Computed values

GGA-PBE predicts that the monoclinic AlAsGaSb(010) surface (Cm) (thickness t = 6.3 Å) has an ionisation energy of 5.14 eV.
PBE0@PBE gives the B2 muriate of potash(110) surface (Pm-3m) (thickness t = 13.2 Å) an ionisation energy of 6.96 eV. Experimentally, KCl (Fm-3m) has an ionisation energy of 8.72 eV (photoelectric threshold).
RPBE predicts that the NaCl-type strontium monotelluride(110) surface (thickness t = 11.9 Å) has an ionisation energy of 3.97 eV.
HSEsol gives a sheet of GeSb2Se4 (R3m) (1 layer) (remark: doubtful) an ionisation energy of 5.89 eV.
DFT-LDA predicts that the rhombohedral lead tin sulfide PbSnS2(10-10) surface (R-3m) (thickness t = 8.3 Å) has an ionisation energy of 4.78 eV.
GGA-PBEsol predicts that the tetragonal BrCsF(110) surface (I4/mmm) (thickness t = 12.1 Å) has an ionisation energy of 5.67 eV.
r²SCAN predicts that the tetragonal barium molybdenum sulfide BaMoS4(001) surface (I41/a) (thickness t = 16.2 Å) has an ionisation energy of 6.02 eV.
HSE gives the (110) surface of anatase TiO2 (I41/amd) (8.0 Å film) an ionisation energy of 7.95 eV. As measured, TiO2 (anatase, I41/amd) has an ionisation energy of 7.3 eV (valence band maximum relative to vacuum).
GGA-PBE gives the orthorhombic IrSbTe(100) surface (Pca21) (thickness t = 9.6 Å) an ionisation energy of 4.69 eV.
r²SCAN+rVV10 predicts that a sheet of B2CSe (remark: doubtful) has an ionisation energy of 4.28 eV.
DFT-LDA predicts that the monoclinic CGeSi2(010) surface (Cm) (thickness t = 3.4 Å) has an ionisation energy of 5.10 eV.
DFT-LDA predicts that a freestanding sheet of rhombohedral SSb2Te2 (R3m) (1 ML) (remark: doubtful) has an ionisation energy of 5.08 eV.
GGA-PBE predicts that the ferroelectric LN(11-20) surface (R3c) (thickness t = 5.1 Å) has an ionisation energy of 6.31 eV.
GGA-PBEsol predicts that the (10-10) surface of MgZn5O6 (P31m) (9.7 Å film) has an ionisation energy of 6.30 eV.
BLYP predicts that the hexagonal barium aluminum phosphide BaAl2P2(11-20) surface (P63/mmc) (thickness t = 4.0 Å) has an ionisation energy of 2.54 eV.
DFT-LDA predicts that a sheet of WMoSe4 (C2/m) (3 layers) has an ionisation energy of 5.34 eV.
RPBE predicts that the rhombohedral mercury zinc telluride HgZnTe2(11-20) surface (R3m) (thickness t = 8.9 Å) has an ionisation energy of 5.06 eV.
optB88-vdW predicts that a freestanding sheet of monoclinic PTe3Zn (C2/m) (2-layer) has an ionisation energy of 5.12 eV.
GGA-PBEsol predicts that the (010) facet of orthorhombic magnesium germanium diarsenide (MgGeAs2) (Pna21) (thickness t = 12.6 Å) has an ionisation energy of 5.20 eV.
DFT-LDA predicts that the monoclinic Bi4S3Te3(010) surface (Cm) (thickness t = 4.2 Å) has an ionisation energy of 4.75 eV.
PBE+D3(BJ) predicts that a freestanding sheet of monoclinic tungsten molybdenum telluride WMoTe4 (Cm) (1 ML) has an ionisation energy of 4.74 eV.
DFT-LDA predicts that a thin film exposing the (111) face of argentous oxide (Ag2O) (approximately 8 Å thick, with Se on the outermost O sites) has an ionisation energy of 5.47 eV.
r²SCAN gives the α-quartz silicon dioxide(0001) surface (P3221) (thickness t = 9.1 Å) an ionisation energy of 8.70 eV. When SiO2 (amorphous) is measured, the ionisation energy is 9.4 eV.
PW91 predicts that the (11-20) facet of rhombohedral bismuth monophosphide (BiP) (R3m) (thickness t = 6.1 Å) has an ionisation energy of 4.59 eV.